Relaxed structures from a DFT study of Cd on Ga's site at the threading screw (c-type) dislocation in GaN (P63mc)

They can include metastable forms and reference structures, such as a clean host or a free molecule. Learned potentials proposed many of the starting structures, and made any amorphous part.

The defect in the dipole's cell (CdGa335N336, net moment 1 μB), relaxed in r2SCAN:
672
Lattice="17.5781 -19.2567 2.5678 20.6375 19.2567 -2.5087 0 0 10.3674" pbc="T T T"
N 15.385 13.287 -1.385
N 16.97 10.528 -1.336
N 23.312 10.566 -1.305
N 24.893 13.333 -1.292
N 20.139 10.552 -1.242
N 18.544 13.312 -1.184
N 21.718 13.326 -1.158
N 23.287 16.095 -0.987
Ga 13.751 8.691 -0.916
Ga 26.521 8.735 -0.892
N 20.109 16.085 -0.94
Ga 15.348 11.441 -0.795
Ga 15.347 5.945 -0.659
Ga 24.921 5.997 -0.684
Ga 16.944 8.697 -0.682
Ga 23.329 8.732 -0.67
Ga 24.924 11.48 -0.733
Ga 20.137 8.717 -0.598
Ga 18.535 11.458 -0.616
Ga 21.729 11.472 -0.596
Ga 16.932 14.206 -0.565
Ga 18.545 5.96 -0.511
Ga 21.736 5.978 -0.516
Ga 20.123 14.214 -0.454
Ga 23.318 14.224 -0.507
Ga 23.331 3.243 -0.352
Ga 16.958 3.21 -0.329
Ga 20.15 3.222 -0.282
N 4.247 3.239 -0.248
Ga 18.509 16.956 -0.229
Ga 21.698 16.966 -0.219
Ga 12.199 0.461 0.019
Ga 15.389 0.466 -0.01
Ga 18.576 0.469 0.001
Ga 21.752 0.481 0.007
Ga 24.903 0.512 -0.029
N 32.838 3.264 0.012
N 7.494 3.227 0.06
N 9.263 0.387 0.234
Ga 2.63 2.288 0.236
Ga 23.39 -2.266 0.38
Ga 5.825 2.285 0.355
Ga 34.462 2.276 0.394
N 28.249 -3.194 0.493
Ga 13.827 -2.281 0.48
N 9.052 5.945 0.503
N 31.233 5.981 0.473
Ga 26.581 -2.249 0.622
N 29.593 3.229 0.634
Ga 31.289 2.294 0.662
N 10.62 8.697 0.697
N 29.655 8.739 0.732
Ga 24.982 -5.02 0.785
N 8.947 -3.142 0.775
N 10.74 3.21 0.808
N 7.428 -5.92 0.917
Ga 12.244 -5.019 0.906
Ga 10.634 -2.241 0.936
Ga 9.05 2.383 0.873
Ga 7.392 5.028 0.874
Ga 32.883 5.045 0.853
N 28.065 5.975 0.922
N 12.223 5.939 0.972
N 13.794 8.691 1.04
Ga 10.65 -7.764 1.139
Ga 26.564 -7.796 1.084
N 26.485 8.737 1.063
Ga 28.147 -5.022 1.192
N 31.378 -3.192 1.154
Ga 8.985 7.773 1.151
N 15.392 11.434 1.157
N 24.897 11.5 1.222
N 5.81 -3.161 1.316
N 26.507 3.176 1.325
Ga 29.716 5.036 1.306
N 15.375 5.916 1.298
N 24.906 5.958 1.271
N 16.967 8.683 1.271
N 23.314 8.724 1.284
N 18.552 11.465 1.338
Ga 29.738 -7.802 1.448
Ga 9.062 -4.98 1.361
N 13.803 3.134 1.436
Ga 10.583 5.02 1.391
N 18.556 5.93 1.444
N 21.734 5.948 1.438
N 20.14 8.707 1.355
N 21.724 11.482 1.357
N 16.973 14.227 1.389
N 23.305 14.255 1.447
Ga 7.477 -7.765 1.495
N 34.513 -3.173 1.527
Ga 12.164 7.781 1.537
Ga 28.115 7.811 1.54
N 20.134 14.238 1.499
Ga 29.738 -2.258 1.595
N 16.977 3.163 1.628
N 23.341 3.182 1.605
Ga 13.757 10.529 1.649
Ga 31.329 -5.059 1.689
N 7.161 -0.369 1.664
N 28.266 0.36 1.706
N 20.16 3.177 1.674
Ga 26.521 10.571 1.713
N 18.54 16.995 1.725
N 21.707 17.003 1.736
Ga 5.873 -5.028 1.784
N 4.16 -0.389 1.809
Ga 28.15 2.314 1.842
Ga 26.535 5.063 1.807
Ga 15.349 7.778 1.839
Ga 24.931 7.815 1.843
Ga 15.37 13.249 1.847
Ga 7.393 -2.251 1.889
N 1.018 -0.408 1.861
N 32.879 -0.385 1.9
N 36.062 -0.411 1.936
N 15.418 0.394 1.946
N 24.991 0.409 1.935
Ga 13.754 5.024 1.867
Ga 16.952 10.522 1.894
Ga 23.332 10.563 1.925
Ga 24.925 13.322 1.936
N 12.253 0.289 1.974
N 18.595 0.417 1.957
N 21.784 0.424 1.964
Ga 18.547 7.788 1.996
Ga 21.74 7.805 1.998
Ga 20.139 10.547 1.989
Ga 18.539 13.288 2.046
N 29.542 -0.295 2.052
Ga 12.231 2.218 2.053
Ga 16.953 5.039 2.095
Ga 23.342 5.06 2.077
Ga 21.73 13.304 2.071
Ga 4.244 -2.278 2.19
Ga 32.9 -2.301 2.165
N 2.616 2.351 2.192
Ga 20.15 5.05 2.158
Ga 23.316 16.059 2.24
N 15.402 -16.021 2.313
N 18.609 -16.021 2.255
N 17.02 -2.336 2.276
N 20.213 -2.326 2.258
N 23.417 -2.324 2.338
Ga 8.804 0.343 2.31
Ga 15.384 2.286 2.315
Ga 24.949 2.311 2.269
N 5.802 2.379 2.305
Ga 20.121 16.044 2.288
N 13.839 -2.36 2.432
Ga 18.569 2.299 2.393
Ga 21.758 2.308 2.389
N 34.441 2.34 2.356
N 17.003 -13.285 2.505
N 20.211 -13.285 2.512
N 18.616 -5.069 2.483
N 21.814 -5.064 2.532
N 18.609 -10.547 2.606
N 17.013 -7.809 2.629
N 20.214 -7.807 2.616
N 15.421 -5.077 2.582
N 26.652 -2.344 2.597
Ga 2.596 0.462 2.594
Ga 5.714 0.474 2.586
N 31.232 2.43 2.647
N 13.8 -13.272 2.655
N 23.424 -13.293 2.693
N 15.407 -10.544 2.684
N 21.815 -10.548 2.685
N 25.012 -5.054 2.74
Ga 17.01 -0.453 2.697
Ga 20.189 -0.445 2.697
Ga 23.38 -0.434 2.721
Ga 26.582 -0.433 2.746
Ga 34.477 0.44 2.711
Ga 31.361 0.546 2.688
Ga 37.65 0.453 2.677
Ga 17.015 -16.972 2.809
N 13.814 -7.81 2.794
N 23.414 -7.803 2.756
Ga 13.848 -0.459 2.751
N 8.964 2.27 2.829
N 7.421 5.057 2.828
N 32.849 5.086 2.81
N 25.015 -10.557 2.918
N 12.202 -10.528 2.908
N 12.232 -5.087 2.858
N 10.679 -2.42 2.896
N 26.602 -7.807 3.039
Ga 18.619 -3.2 2.975
Ga 21.806 -3.191 3.011
Ga 4.199 3.211 2.979
Ga 15.419 -14.22 3.128
Ga 18.606 -14.22 3.063
Ga 21.791 -14.222 3.149
N 10.609 -7.765 3.096
Ga 15.446 -3.208 3.065
Ga 10.718 -0.534 3.106
N 9.031 7.762 3.109
Ga 17.017 -11.468 3.238
Ga 20.201 -11.466 3.241
Ga 17.029 -5.958 3.202
Ga 20.21 -5.952 3.181
N 28.203 -5.072 3.15
Ga 25.004 -3.171 3.187
Ga 32.875 3.206 3.235
Ga 15.432 -8.714 3.341
Ga 18.614 -8.711 3.256
Ga 21.797 -8.709 3.323
Ga 23.392 -5.945 3.31
N 9.008 -4.987 3.322
Ga 7.376 3.177 3.273
N 29.635 5.043 3.268
Ga 13.832 -11.458 3.388
Ga 23.383 -11.472 3.404
N 29.786 -7.807 3.405
Ga 13.854 -5.97 3.382
Ga 12.303 -3.237 3.363
N 10.628 4.968 3.353
Ga 24.973 -8.718 3.54
N 7.431 -7.749 3.453
N 29.93 -2.486 3.514
N 12.206 7.748 3.495
N 28.068 7.802 3.497
Ga 12.239 -8.697 3.568
Ga 26.556 -5.961 3.609
N 31.416 -5.097 3.638
N 13.792 10.523 3.605
Ga 10.651 -11.455 3.678
Ga 10.654 -5.928 3.725
N 5.841 -4.977 3.742
Ga 28.19 -3.249 3.729
Ga 8.979 5.92 3.727
Ga 31.292 5.954 3.697
N 26.487 10.569 3.668
N 7.426 -2.17 3.848
N 27.963 2.264 3.783
N 13.799 4.983 3.825
N 26.464 5.048 3.76
N 15.38 7.76 3.795
N 24.896 7.807 3.797
N 16.968 10.531 3.847
N 15.38 13.296 3.797
Ga 9.063 -8.688 3.898
Ga 28.15 -8.721 3.872
Ga 29.644 3.219 3.873
N 18.556 7.777 3.949
Ga 10.573 8.693 3.924
N 20.138 10.554 3.942
N 23.311 10.566 3.879
N 24.892 13.332 3.892
Ga 29.75 -5.978 4.041
Ga 9.078 -3.162 3.979
N 12.243 2.176 3.997
Ga 10.566 3.135 4
N 16.971 5.01 4.049
N 23.309 5.04 4.03
N 21.727 7.796 3.951
Ga 29.703 8.726 3.959
N 18.54 13.317 4.001
N 21.717 13.327 4.026
Ga 7.476 -5.925 4.145
N 32.984 -2.264 4.114
N 4.249 -2.232 4.146
N 20.144 5.026 4.111
Ga 29.738 -0.7 4.164
N 24.877 2.28 4.22
Ga 12.155 5.927 4.199
Ga 28.11 5.978 4.151
N 20.106 16.088 4.245
N 23.285 16.096 4.197
N 15.386 2.246 4.269
N 18.563 2.264 4.347
N 21.732 2.274 4.342
Ga 13.751 8.693 4.268
Ga 26.521 8.733 4.292
Ga 31.4 -3.317 4.411
Ga 15.347 11.448 4.387
Ga 5.892 -3.173 4.54
N 2.637 0.501 4.547
N 5.844 0.534 4.519
Ga 15.347 5.946 4.524
Ga 24.923 5.992 4.499
Ga 16.943 8.699 4.501
Ga 23.329 8.731 4.514
Ga 24.923 11.48 4.45
N 31.307 0.421 4.644
N 37.663 0.492 4.631
Ga 26.506 3.26 4.553
Ga 20.136 8.718 4.585
Ga 18.534 11.461 4.568
Ga 21.729 11.473 4.587
Ga 16.926 14.214 4.619
N 13.778 -0.507 4.707
N 16.981 -0.49 4.652
N 20.162 -0.483 4.651
N 23.316 -0.48 4.674
N 26.396 -0.485 4.702
N 34.482 0.481 4.666
Ga 13.745 3.197 4.659
Ga 18.544 5.961 4.673
Ga 21.735 5.979 4.667
Ga 20.121 14.216 4.729
Ga 23.317 14.224 4.676
N 17.002 -16.917 4.766
Ga 34.515 -3.227 4.76
Ga 23.329 3.243 4.831
N 18.602 -3.226 4.93
Ga 7.503 -0.403 4.903
Ga 27.997 0.516 4.908
N 4.244 3.238 4.936
Ga 16.956 3.211 4.854
Ga 20.147 3.224 4.902
N 18.602 -14.175 5.017
N 15.395 -3.23 5.021
N 21.806 -3.224 4.967
Ga 4.252 -0.449 5.042
Ga 18.505 16.962 4.955
Ga 21.696 16.967 4.965
N 15.403 -14.179 5.084
N 21.799 -14.168 5.103
N 20.213 -5.965 5.135
N 25.013 -3.224 5.146
Ga 1.049 -0.46 5.089
Ga 32.876 -0.5 5.11
N 10.464 -0.405 5.087
N 17.005 -11.441 5.192
N 20.207 -11.439 5.194
N 18.61 -8.703 5.209
N 17.007 -5.965 5.156
Ga 36.076 -0.474 5.163
Ga 12.198 0.461 5.203
Ga 15.387 0.467 5.174
Ga 18.571 0.47 5.185
Ga 21.741 0.482 5.191
Ga 24.879 0.514 5.167
N 7.492 3.226 5.244
N 32.807 3.214 5.195
N 13.805 -11.437 5.343
N 15.405 -8.701 5.295
N 21.814 -8.707 5.277
N 13.797 -5.959 5.338
N 23.418 -5.968 5.267
N 12.168 -3.203 5.326
N 23.409 -11.453 5.358
N 9.261 0.387 5.418
Ga 2.627 2.287 5.42
Ga 15.413 -16.059 5.539
Ga 18.598 -16.05 5.484
N 12.199 -8.695 5.525
N 25.013 -8.725 5.495
Ga 17.01 -2.283 5.505
Ga 20.197 -2.279 5.486
Ga 5.824 2.284 5.539
N 10.608 -11.454 5.635
N 26.615 -5.969 5.566
Ga 23.382 -2.267 5.561
Ga 34.454 2.263 5.58
Ga 17.01 -13.301 5.734
Ga 20.192 -13.297 5.741
N 10.59 -5.929 5.684
Ga 18.612 -5.034 5.713
N 28.237 -3.187 5.676
Ga 13.826 -2.282 5.664
N 9.051 5.942 5.687
N 31.23 5.972 5.655
Ga 18.607 -10.544 5.837
N 28.198 -8.734 5.829
Ga 20.204 -7.788 5.846
Ga 15.427 -5.036 5.813
Ga 21.798 -5.031 5.761
Ga 26.556 -2.253 5.799
Ga 31.256 2.232 5.837
N 29.584 3.213 5.817
Ga 13.833 -13.295 5.884
Ga 23.375 -13.306 5.919
Ga 15.424 -10.543 5.914
Ga 21.792 -10.546 5.914
N 9.019 -8.693 5.855
Ga 17.019 -7.789 5.86
N 10.618 8.692 5.88
N 29.656 8.736 5.915
Ga 13.833 -7.787 6.024
Ga 23.389 -7.791 5.984
N 29.792 -5.96 5.996
Ga 24.977 -5.026 5.968
N 8.946 -3.142 5.959
N 10.739 3.209 5.991
Ga 32.869 5.02 6.036
Ga 24.977 -10.561 6.145
Ga 12.239 -10.538 6.136
N 7.428 -5.92 6.101
Ga 12.243 -5.019 6.09
Ga 10.633 -2.241 6.12
Ga 9.049 2.382 6.056
Ga 7.391 5.027 6.058
N 28.066 5.97 6.105
N 12.223 5.937 6.155
N 13.794 8.688 6.223
N 26.486 8.736 6.247
Ga 10.65 -7.765 6.323
Ga 26.564 -7.795 6.265
N 31.386 -3.17 6.332
Ga 8.983 7.77 6.334
N 15.397 11.423 6.339
Ga 28.144 -5.017 6.377
N 24.898 11.5 6.405
Ga 9.061 -4.98 6.545
N 5.809 -3.161 6.5
N 26.497 3.181 6.51
Ga 29.716 5.027 6.489
N 15.375 5.915 6.481
N 24.904 5.96 6.454
N 16.968 8.679 6.455
N 20.14 8.707 6.539
N 23.314 8.724 6.468
N 18.552 11.466 6.522
N 21.724 11.483 6.541
Ga 29.74 -7.797 6.633
N 13.803 3.133 6.62
Ga 10.582 5.019 6.574
N 18.556 5.929 6.627
N 21.733 5.948 6.622
N 16.971 14.231 6.574
N 23.305 14.255 6.631
Ga 7.476 -7.766 6.679
N 34.505 -3.16 6.719
Ga 29.723 -2.209 6.734
Ga 12.164 7.779 6.721
Ga 28.116 7.808 6.723
N 20.134 14.239 6.682
N 7.159 -0.369 6.848
N 16.976 3.162 6.812
N 23.338 3.184 6.789
Ga 13.757 10.526 6.832
Ga 31.326 -5.035 6.875
N 28.24 0.362 6.895
N 20.159 3.177 6.858
Ga 26.522 10.57 6.896
N 18.536 16.997 6.909
N 21.706 17.003 6.92
Ga 5.873 -5.028 6.968
N 1.012 -0.407 7.044
N 4.158 -0.389 6.992
Ga 28.139 2.304 6.986
Ga 26.532 5.063 6.986
Ga 15.349 7.776 7.023
Ga 24.931 7.815 7.026
Ga 15.379 13.233 7.031
Ga 7.393 -2.251 7.073
N 32.822 -0.351 7.092
N 36.047 -0.405 7.12
N 15.417 0.393 7.13
N 18.593 0.417 7.141
N 21.779 0.424 7.149
N 24.98 0.414 7.131
Ga 13.753 5.023 7.051
Ga 16.955 10.517 7.078
Ga 23.332 10.563 7.109
Ga 24.926 13.321 7.12
N 29.522 -0.281 7.191
N 12.252 0.288 7.158
Ga 12.231 2.217 7.236
Ga 18.548 7.786 7.18
Ga 21.74 7.806 7.181
Ga 20.139 10.548 7.172
Ga 18.538 13.291 7.229
Ga 16.953 5.038 7.279
Ga 20.149 5.049 7.342
Ga 23.341 5.061 7.26
Ga 21.73 13.305 7.255
N 18.605 -16.023 7.439
Ga 4.243 -2.278 7.374
N 20.21 -2.326 7.442
Ga 32.883 -2.277 7.351
N 2.614 2.351 7.376
Ga 23.316 16.059 7.423
N 15.392 -16.028 7.496
N 17.018 -2.336 7.46
N 23.409 -2.325 7.521
Ga 8.803 0.343 7.494
Ga 15.384 2.286 7.499
Ga 24.947 2.315 7.452
N 34.434 2.349 7.539
N 5.801 2.379 7.488
Ga 20.118 16.044 7.471
N 13.838 -2.361 7.615
Ga 18.568 2.298 7.577
Ga 21.757 2.308 7.572
N 16.998 -13.289 7.689
N 20.209 -13.286 7.696
N 18.614 -5.07 7.667
N 21.809 -5.065 7.716
N 13.788 -13.288 7.84
N 18.607 -10.549 7.79
N 17.011 -7.811 7.813
N 20.211 -7.808 7.8
N 15.419 -5.078 7.766
N 26.631 -2.349 7.777
Ga 2.593 0.462 7.777
Ga 5.712 0.474 7.77
N 31.214 2.442 7.822
N 23.422 -13.296 7.876
N 15.402 -10.55 7.868
N 21.813 -10.55 7.868
N 23.41 -7.807 7.94
N 25.002 -5.059 7.924
Ga 13.848 -0.459 7.935
Ga 17.009 -0.453 7.881
Ga 20.187 -0.446 7.882
Ga 23.376 -0.435 7.903
Ga 26.592 -0.434 7.905
Ga 34.451 0.448 7.888
Ga 37.642 0.454 7.859
Ga 31.265 0.551 7.933
Ga 17.01 -16.974 7.993
N 13.813 -7.812 7.977
N 12.232 -5.088 8.042
N 8.963 2.269 8.012
N 7.42 5.057 8.011
N 32.846 5.087 7.989
N 25.012 -10.563 8.101
N 12.2 -10.533 8.092
N 10.679 -2.42 8.08
Ga 18.603 -14.222 8.246
N 26.592 -7.824 8.221
Ga 15.445 -3.209 8.249
Ga 18.617 -3.201 8.159
Ga 21.802 -3.192 8.194
Ga 4.198 3.211 8.162
Ga 15.414 -14.227 8.313
Ga 21.789 -14.224 8.333
N 10.609 -7.767 8.28
N 28.172 -5.117 8.33
Ga 10.717 -0.534 8.289
N 9.03 7.761 8.293
Ga 17.014 -11.471 8.422
Ga 20.199 -11.468 8.425
Ga 18.612 -8.713 8.44
Ga 17.028 -5.96 8.386
Ga 20.207 -5.953 8.364
Ga 24.993 -3.174 8.369
Ga 32.865 3.204 8.419
N 29.636 5.054 8.449
Ga 15.43 -8.718 8.525
Ga 21.794 -8.711 8.507
Ga 23.385 -5.948 8.494
N 9.008 -4.988 8.506
Ga 12.302 -3.238 8.546
Ga 7.375 3.176 8.456
N 10.627 4.967 8.536
Ga 13.826 -11.467 8.571
Ga 23.38 -11.475 8.587
N 7.432 -7.75 8.636
N 29.784 -7.816 8.589
Ga 13.853 -5.971 8.566
N 29.895 -2.671 8.593
Ga 24.966 -8.727 8.723
N 12.205 7.746 8.679
N 28.069 7.806 8.679
Ga 12.239 -8.7 8.752
Ga 26.537 -5.983 8.793
N 31.429 -5.133 8.821
N 13.792 10.52 8.788
Ga 10.651 -11.462 8.862
Ga 10.654 -5.93 8.908
N 5.842 -4.978 8.926
Ga 28.159 -3.288 8.883
N 27.968 2.298 8.947
N 26.464 5.058 8.942
Ga 8.978 5.92 8.911
Ga 31.295 5.959 8.881
N 26.487 10.571 8.852
N 7.426 -2.17 9.031
N 13.799 4.982 9.008
N 15.38 7.758 8.978
N 24.896 7.809 8.98
Ga 9.063 -8.69 9.082
Ga 28.147 -8.726 9.054
Ga 29.659 3.234 9.051
N 18.557 7.775 9.133
N 21.727 7.795 9.135
Ga 10.572 8.691 9.108
Ga 29.704 8.729 9.142
Ga 29.743 -5.985 9.216
Ga 9.078 -3.162 9.163
N 12.244 2.175 9.181
Ga 10.566 3.134 9.184
N 16.971 5.009 9.233
N 23.311 5.039 9.214
Ga 7.476 -5.926 9.328
N 4.25 -2.232 9.329
N 32.955 -2.248 9.306
N 20.145 5.024 9.295
Ga 28.112 5.985 9.335
N 24.886 2.285 9.406
Ga 12.155 5.926 9.383
N 15.387 2.245 9.452
N 18.565 2.263 9.531
N 21.737 2.273 9.526
Ga 31.384 -3.354 9.576
Cd 29.823 -0.841 9.625
Ga 5.892 -3.174 9.724
N 2.641 0.502 9.73
N 5.846 0.534 9.702
Ga 26.5 3.284 9.738
N 16.984 -0.49 9.836
N 20.17 -0.482 9.836
N 34.512 0.496 9.841
N 37.673 0.494 9.813
Ga 13.746 3.197 9.842
N 16.999 -16.915 9.95
Ga 34.504 -3.22 9.937
N 13.78 -0.507 9.891
N 23.337 -0.48 9.858
N 26.466 -0.462 9.872
N 31.414 0.61 9.915
N 18.605 -3.225 10.114
Ga 7.504 -0.402 10.086
Ga 27.973 0.663 10.082
N 18.601 -14.175 10.201
N 15.396 -3.229 10.205
N 21.813 -3.222 10.152
Ga 4.254 -0.449 10.226
N 15.402 -14.178 10.268
N 21.798 -14.169 10.286
N 17.008 -5.964 10.34
N 20.215 -5.963 10.319
N 25.029 -3.213 10.332
Ga 1.054 -0.46 10.272
Ga 32.911 -0.464 10.303
Ga 36.089 -0.471 10.344
N 10.465 -0.405 10.271
N 17.005 -11.441 10.375
N 20.207 -11.439 10.378
N 18.61 -8.702 10.393
N 23.408 -11.454 10.542
N 13.804 -11.436 10.525
N 15.406 -8.701 10.478
N 21.815 -8.706 10.461
N 13.798 -5.958 10.522
N 23.422 -5.964 10.451
N 12.168 -3.202 10.51
Ga 15.41 -16.057 10.723
Ga 18.596 -16.05 10.667
N 12.2 -8.694 10.708
N 25.012 -8.726 10.68
Ga 17.012 -2.283 10.689
Ga 20.201 -2.279 10.67
N 10.609 -11.451 10.818
N 26.613 -5.972 10.754
Ga 17.01 -13.301 10.918
Ga 20.192 -13.297 10.925
N 10.591 -5.929 10.868
Ga 18.613 -5.034 10.896
Ga 21.8 -5.03 10.945
Ga 18.607 -10.544 11.02
N 9.02 -8.691 11.038
N 28.196 -8.737 11.012
Ga 17.02 -7.789 11.043
Ga 20.205 -7.787 11.03
Ga 15.428 -5.035 10.996
Ga 13.831 -13.295 11.065
Ga 23.374 -13.306 11.103
Ga 15.424 -10.543 11.097
Ga 21.792 -10.545 11.098
Ga 13.834 -7.786 11.208
Ga 23.39 -7.789 11.168
N 29.79 -5.968 11.176
Ga 24.976 -10.561 11.329
Ga 12.24 -10.537 11.319
